| Compound | Case | Method | Remark | Result |
|---|---|---|---|---|
| NO adsorbed on Ru(0001) bearing a monolayer H overlayer in fcc hollows | coverage 0.99 per nm², intact | vdW-DF2 | a bond of the surface opens | closest bonding distance of adsorbate N to surface Ru 2.10 Å |
| Zr(NMe2)4 adsorbed on bare RuAl(110) | coverage 1.00 per nm², intact | rev-vdW-DF2 | - | closest bonding distance of adsorbate N to surface Ru 2.22 Å |
| NH3 adsorbed on bare RuO2(110) | coverage 0.85 per nm², intact | RPBE | the slab's magnetism is unchecked | closest bonding distance of adsorbate N to surface Ru 2.19 Å |
| NH3 adsorbed on Ru/Si-terminated CsCl-type RuSi(110) | - | rev-vdW-DF2 | - | shortest interfacial N–Ru bond, adsorbate N to surface Ru 2.23 Å; N–H bond length in the adsorbate 1.02 Å |